DFT results

| crystal | space group | case | method | remark | result | measured |
|---|---|---|---|---|---|---|
| B₂Fe₃Pd | Fmm2, No. 42 | - | PBE | - | net magnetic moment μ 1.11 μB per atom | - |
| ScInAl2O6 | R3 | -2% biaxial strain in the (0001) plane | PBEsol | - | electron effective mass m* 0.43 m0 | - |
| CuAu-ordered Al₀.₅In₀.₅As | P4̄m2, No. 115 | under uniaxial strain of +0.8% in the [110] direction | PET-OMAD-S (machine-learned potential) | - | mean atomic volume 25.5 Å³ per atom | - |
| zirconium(IV) sulfide | Pca2₁, No. 29 | +1.5% axial strain along [100] at fixed cross-section | GFN1-xTB (tight binding) | doubtful | electron effective mass m* 2.92 m0 | - |
| InSbNi2O6 | R3 | -2% biaxial strain in the (0001) plane | PET-OMat-S+D3(BJ) (machine-learned potential) | - | ΔE vs. the undeformed cell 8.722 meV atom⁻¹; mean biaxial stress (tension positive) -6.389 GPa | - |
| B3 titanium monocarbide | - | - | PBE | - | mass density 3.762 g/cm3; mean NN distance 2.048 Å; lattice parameter along the a axis 4.729 Å; d_min(Ti–any atom) 2.048 Å | TiC (cubic, Fm-3m): density 4.9 g/cm³ |
| MoTi | Cmmm, No. 65 | - | PBEsol | - | mean atomic volume 15.4 Å³ per atom | - |
| AgAuMg₂ | Fm3̄m, No. 225 | - | RPBE | - | electronic DOS in a window of about ±0.2 eV centered on the Fermi energy 0.279 states/eV per atom; ⟨v_F⟩ 12.45 10⁵ m/s | - |
| bismuth triselenide | Pnma, No. 62 | under 1.5 GPa | r2SCAN+rVV10 | doubtful | hole eff. mass (directional harmonic avg.) 0.579 m0 | Bi2Se3 (R-3m) at ambient pressure: hole mass 0.125 m_e |
| disilicon dinitride oxide | Cmc2₁, No. 36 | under biaxial strain of +2% in the (100) plane | r2SCAN | - | electron effective mass m* 0.44 m0 | - |
| In | P63/mmc | - | LDA | - | mass density 7.679 g/cm3; mean NN distance 3.243 Å; lattice parameter along the a axis 3.243 Å; cell parameter along the c axis 5.452 Å; average In-site bond length (12 nearest neighbors) 3.275 Å | In (A6, I4/mmm): density 7.31 g/cm³ (298 K) |
| AlGa₂In₃N₆ | P3m1, No. 156 | - | PBEsol | - | lattice parameter along the a axis 3.340 Å; cell parameter along the c axis 16.44 Å; mass density 6.222 g/cm3; mean NN distance 2.002 Å | - |
| Ag₃CHf | Pm3̄m, No. 221 | - | LDA | - | electronic DOS in a window of about ±0.2 eV centered on the Fermi energy 0.933 states/eV per atom; Voigt–Reuss–Hill shear modulus 26.18 GPa; VRH-averaged elastic modulus E 74.49 GPa; elastic stiffness constant C11 191.7 GPa; elastic stiffness constant C12 144.7 GPa; elastic stiffness constant C44 28.12 GPa | - |
| GaVC2 | P3m1 | - | PBEsol | - | hole eff. mass (directional harmonic avg.) 0.770 m0 | - |
| K4CdP2 | R-3m | +0.8% uniaxial strain along [11-20] | PBEsol | - | lowest zone-centre optic mode frequency (negative when imaginary) 51.54 cm-1 | - |
| ordered MoSe₁.₇₅S₀.₂₅ | - | 2D slab, isotropic in-plane strain of -1% | HSE06@PBE | - | calculated minimum direct band gap 2.030 eV | - |